First-principles data

* Zn6S2Se3Te [P3m1, #156]: Stillinger-Weber (force field) lowest optical-branch frequency at the BZ center (negative for an imaginary mode) 37.69 1/cm
* SrGeN2 [P4/nmm, #129]: DFT (PBE) lowest optical-branch frequency at the BZ center (negative for an imaginary mode) 106.7 1/cm
* MoCrO3S3 [Pm, #6]: PET-OMAD-S+D3(BJ) (machine-learned potential) lowest optical-branch frequency at the BZ center (negative for an imaginary mode) 55.18 1/cm
* Ni2Si [Fm-3m]: DFT-LDA lowest optical-branch frequency at the BZ center (negative for an imaginary mode) 254.5 1/cm
* Mg2SbCl [R3m, #160]: MACE-MPA-0 (machine-learned potential) lowest optical-branch frequency at the BZ center (negative for an imaginary mode) 58.16 1/cm
* ScInO3 [R3c, #161]: MACE-MPA-0 (machine-learned potential) lowest optical-branch frequency at the BZ center (negative for an imaginary mode) 135.2 1/cm
* In3Ga2AsN6 [P3m1, #156]: PET-OMAD-S (machine-learned potential) lowest optical-branch frequency at the BZ center (negative for an imaginary mode) 47.23 1/cm
* Th2N2Se [I4/mmm, #139]: DFT (r2SCAN) lowest optical-branch frequency at the BZ center (negative for an imaginary mode) 51.88 1/cm, average high-frequency dielectric constant 7.752, orientationally averaged refractive index in the long-wavelength limit 2.784
* ZrNbSi4 [Amm2, #38]: PET-MAD-S 1.6 (machine-learned potential) lowest optical-branch frequency at the BZ center (negative for an imaginary mode) 132.1 1/cm
* Ni3N4 [Fd-3m, #227]: DFT (PBEsol) lowest optical-branch frequency at the BZ center (negative for an imaginary mode) 209.5 1/cm
* CaMg2PBi [P3m1, #156], ε_biax = +3.6% in the (11-20) plane: MACE-MPA-0+D3(BJ) (machine-learned potential) lowest optical-branch frequency at the BZ center (negative for an imaginary mode) 94.60 1/cm
* In7P5As2 [Imm2], Imm2 order with 29% unlike pairs: PET-OMat-S (machine-learned potential) lowest optical-branch frequency at the BZ center (negative for an imaginary mode) 39.38 1/cm
* HfGeSi2O8 [I-4m2, #119]: DFT (PBE) lowest optical-branch frequency at the BZ center (negative for an imaginary mode) -83.31 1/cm
* YAl2InN4 [P2/m, #10]: PET-MAD-S 1.6 (machine-learned potential) lowest optical-branch frequency at the BZ center (negative for an imaginary mode) 128.9 1/cm
* Pb2HfTiO6 [R3m, #160]: SevenNet-0 (machine-learned potential) lowest optical-branch frequency at the BZ center (negative for an imaginary mode) -62.21 1/cm
* Ru2B3 [P63/mmc, #194], (0001) in-plane biaxial strain of +1%, no out-of-plane cell relaxation: DFT (PBEsol) lowest optical-branch frequency at the BZ center (negative for an imaginary mode) 121.0 1/cm
* GaIn4P4As [R3m, #160]: GFN1-xTB (tight binding) lowest optical-branch frequency at the BZ center (negative for an imaginary mode) 24.82 1/cm
* Ag4SrP2 [R-3m, #166]: MACE-MPA-0 (machine-learned potential) lowest optical-branch frequency at the BZ center (negative for an imaginary mode) 58.03 1/cm
* BiInNi2O6 [R3, #146]: PET-OMat-S (machine-learned potential) lowest optical-branch frequency at the BZ center (negative for an imaginary mode) 133.3 1/cm
* Zn3SeTe2 [P3m1, #156]: PBEsol+D3 lowest optical-branch frequency at the BZ center (negative for an imaginary mode) 29.15 1/cm
* wurtzite InSb, ε_biax = +2% in the (10-10) plane: PET-MAD-S 1.6 (machine-learned potential) lowest optical-branch frequency at the BZ center (negative for an imaginary mode) 36.18 1/cm
* MgSnO3 [R3m, #160]: rev-vdW-DF2 lowest optical-branch frequency at the BZ center (negative for an imaginary mode) 35.98 1/cm
* Al2PAs [R3m, #160]: PBE+D4 lowest optical-branch frequency at the BZ center (negative for an imaginary mode) 88.58 1/cm
* KCd4P3 [R-3m]: PET-OMAD-S (machine-learned potential) lowest optical-branch frequency at the BZ center (negative for an imaginary mode) 36.72 1/cm
* Ti2PdNiSi4 [Pm, #6]: PET-OMat-S (machine-learned potential) lowest optical-branch frequency at the BZ center (negative for an imaginary mode) 130.3 1/cm
* Sc4AlN5 [I4/mmm, #139], 2.5 GPa: DFT (PBE) lowest optical-branch frequency at the BZ center (negative for an imaginary mode) -54.81 1/cm
* cuprite Cu2O, ε_biax = +3% in the (001) plane: PET-OMAD-S+D3(BJ) (machine-learned potential) lowest optical-branch frequency at the BZ center (negative for an imaginary mode) 59.15 1/cm
* KRbCd2O3 [R-3m, #166]: MACE-MPA-0 (machine-learned potential) lowest optical-branch frequency at the BZ center (negative for an imaginary mode) -174.3 1/cm
* CdZnSe2 [R3m, #160], ε_biax = +3% in the (0001) plane: Stillinger-Weber (force field) lowest optical-branch frequency at the BZ center (negative for an imaginary mode) 70.54 1/cm
* AgBiSeTe [R3m]: MACE-MPA-0 (machine-learned potential) lowest optical-branch frequency at the BZ center (negative for an imaginary mode) 21.98 1/cm
* CdHgSTe [P3m1], +1.6% biaxial strain in the (0001) plane, other dimensions held: DFT (PBEsol) lowest optical-branch frequency at the BZ center (negative for an imaginary mode) 24.69 1/cm
* NiSn [Pnma, #62]: DFT (PBEsol) lowest optical-branch frequency at the BZ center (negative for an imaginary mode) 85.44 1/cm